Computed values

## SiSn (P3m1, no. 156), V_Si× (site 2 of 3), 24 atoms per supercell
GGA-PBEsol results
total magnetization of the cell: 0.008 Bohr magnetons
max. atomic spin moment ms: 0.001 Bohr magnetons

## wurtzite magnesium telluride (P6_3mc, no. 186), V_Mg×, 36 atoms per supercell
GGA-PBEsol results
total magnetization of the cell: 2 Bohr magnetons
max. atomic spin moment ms: 0.194 Bohr magnetons

## LiC (Immm, no. 71), B_C, doped at 1 in 16, biaxially strained by -1.5% in the (100) plane
GGA-PBE results
remark: doubtful
total magnetization of the cell: 1 Bohr magnetons
max. atomic spin moment ms: 0.345 Bohr magnetons

## cobalt antimony sulfide (CoSbS) (P2_13, no. 198), S_Co×, 24 atoms per supercell
DFT-LDA results
remark: doubtful: the moment doesn't fit the electron count, so bands are partly filled on this k-mesh
total magnetization of the cell: 0.740 Bohr magnetons
max. atomic spin moment ms: 0.108 Bohr magnetons

## Cu3BiSe2O8Cl (Pmmn, no. 59), V_Cu× (site 1 of 2), 30 atoms per supercell
SCAN results
total magnetization of the cell: 3 Bohr magnetons
max. atomic spin moment ms: 0.674 Bohr magnetons

## SnSi2O6 (C2, no. 5), Ga_Sn, 1/4 substitution
GGA-PBEsol results
total magnetization of the cell: 1 Bohr magnetons
max. atomic spin moment ms: 0.135 Bohr magnetons

## ScInAlN3 (P-3m1, no. 164), Ti_Sc, 1/8 substitution
r2SCAN meta-GGA results
total magnetization of the cell: 0.934 Bohr magnetons
max. atomic spin moment ms: 0.497 Bohr magnetons

## Ba2SrTi3O9 (Pmm2, no. 25), V_Ba×, 30 atoms per supercell
HSE06 hybrid DFT results
remark: doubtful
total magnetization of the cell: 2 Bohr magnetons

## CdZnSn2O6 (R3, no. 146), V_Zn×, 40 atoms per supercell
GGA-PBEsol results
total magnetization of the cell: 2 Bohr magnetons
max. atomic spin moment ms: 0.144 Bohr magnetons

## perovskite rubidium manganese trifluoride, Ga_Mn, 1/8 substitution
DFT-LDA results
total magnetization of the cell: 4 Bohr magnetons
max. atomic spin moment ms: 4.314 Bohr magnetons

## aluminum nitride (AlN), N_Al× in a sheet, 32 atoms per supercell
GGA-PBE results
remark: doubtful
total magnetization of the cell: 0.500 Bohr magnetons
max. atomic spin moment ms: 0.147 Bohr magnetons

## orthorhombic LaScO3 (Pnma), neutral Sc vacancy, 40-atom cell
GGA-PBEsol results
total magnetization of the cell: 3 Bohr magnetons
max. atomic spin moment ms: 0.266 Bohr magnetons

## In2AlGaO6 (R3, no. 146), V_Al×, 40 atoms per supercell
GGA-PBE results
total magnetization of the cell: 3 Bohr magnetons
max. atomic spin moment ms: 0.352 Bohr magnetons

## tungsten telluride (WTe2), Bi_W in a sheet, doped with 14.3% bismuth, biaxially strained in-plane by -0.75%
revPBE results
remark: doubtful: the moment doesn't fit the electron count, so bands are partly filled on this k-mesh
total magnetization of the cell: 0.556 Bohr magnetons
max. atomic spin moment ms: 0.028 Bohr magnetons

## ilmenite-type LiNbO3 (R-3), Zr substituting for Nb, 1 in 8
GGA-PBE results
total magnetization of the cell: 1 Bohr magnetons
max. atomic spin moment ms: 0.076 Bohr magnetons

## Ba2MnO3 (C2/c, no. 15), Ga_Mn, 1/4 substitution
GGA-PBE results
remark: not the ground state
total magnetization of the cell: 14 Bohr magnetons
max. atomic spin moment ms: 3.643 Bohr magnetons

## Tl2Ga2SSe3 (P3m1), P substituting for Se (site 2 of 3), 8.33% P
r2SCAN+D3(BJ) results
remark: doubtful: the moment doesn't fit the electron count, so bands are partly filled on this k-mesh
total magnetization of the cell: 0.556 Bohr magnetons
max. atomic spin moment ms: 0.052 Bohr magnetons

## paratellurite (tellurium dioxide), F_i×, 24 atoms per supercell
GGA-PBEsol results
remark: doubtful: the moment doesn't fit the electron count, so bands are partly filled on this k-mesh
total magnetization of the cell: 0.601 Bohr magnetons
max. atomic spin moment ms: 0.120 Bohr magnetons

## Co4SiGe3 (R3, no. 146), Fe_Co (next to 6 Co, 6 Ge and 1 Si), biaxial ε∥ = -1% in (0001) ({111} in cubic indices), 12.5% Fe
vdW-DF-C09 results
total magnetization of the cell: 1.002 Bohr magnetons
max. atomic spin moment ms: 0.582 Bohr magnetons

## In5NP2As2 (Cm), neutral In-on-As antisite (site 2 of 2), 30-atom cell
GGA-PBEsol results
remark: doubtful
total magnetization of the cell: 0.444 Bohr magnetons
max. atomic spin moment ms: 0.041 Bohr magnetons

## zirconium dioxide (ZrO2) (Ccce, no. 68), V_Zr×, 24-atom supercell at +2% (110) epitaxial strain
GGA-PBEsol results
total magnetization of the cell: 4.001 Bohr magnetons
max. atomic spin moment ms: 0.507 Bohr magnetons

## Ge3Si3N8 (P-6), O substituting for N (next to 3 Ge), 1 in 16
PBEsol0 results
remark: doubtful
total magnetization of the cell: 0.000 Bohr magnetons
max. atomic spin moment ms: 0.000 Bohr magnetons

## Al2NP (R3m), neutral N vacancy, 28-atom cell
WC results
remark: doubtful: the moment doesn't fit the electron count, so bands are partly filled on this k-mesh
total magnetization of the cell: 1.177 Bohr magnetons
max. atomic spin moment ms: 0.159 Bohr magnetons

## Si3Ge2Sn (P3m1, no. 156), As_Ge (site 1 of 2), with 12.5% arsenic
TPSS results
remark: doubtful
total magnetization of the cell: 0.020 Bohr magnetons
max. atomic spin moment ms: 0.001 Bohr magnetons

## InAlP2 (P3m1, no. 156), Si_Al, 1/9 substitution
DFT-LDA results
remark: doubtful
total magnetization of the cell: 0.002 Bohr magnetons
max. atomic spin moment ms: 0.000 Bohr magnetons

## Li2TaNbO6 (R-3, no. 148), Sn_Nb, 1/4 substitution
GGA-PBE results
remark: doubtful
total magnetization of the cell: 0.001 Bohr magnetons
max. atomic spin moment ms: 0.000 Bohr magnetons

## Li2ZrTeO6 (R3, no. 146), V_Te×, 40 atoms per supercell
r2SCAN meta-GGA results
total magnetization of the cell: 6 Bohr magnetons
max. atomic spin moment ms: 0.771 Bohr magnetons

## magnesium metasilicate (MgSiO3) (Imm2, no. 44), B_Si (site 1 of 2), 1/6 substitution
GGA-PBE results
total magnetization of the cell: 1 Bohr magnetons
max. atomic spin moment ms: 0.126 Bohr magnetons

## bixbyite manganese sesquioxide (Ia-3, no. 206), V_Mn× (site 1 of 2), 40 atoms per supercell
PBEsol+U results
total magnetization of the cell: 57 Bohr magnetons
max. atomic spin moment ms: 3.930 Bohr magnetons

## SnBiSbTe4, Sn_Bi× in a sheet, 28 atoms per supercell
GGA-PBE results
remark: doubtful: the moment doesn't fit the electron count, so bands are partly filled on this k-mesh
total magnetization of the cell: 0.771 Bohr magnetons
max. atomic spin moment ms: 0.065 Bohr magnetons

## La2NCl3 (Ibam), neutral Cl interstitial, 24-atom cell
PBEsol+D3 results
total magnetization of the cell: 1 Bohr magnetons
max. atomic spin moment ms: 0.220 Bohr magnetons

## GeSi2 (C2/m), neutral Si vacancy (site 3 of 4), 72-atom cell
r2SCAN meta-GGA results
remark: doubtful
total magnetization of the cell: 0.250 Bohr magnetons
max. atomic spin moment ms: 0.049 Bohr magnetons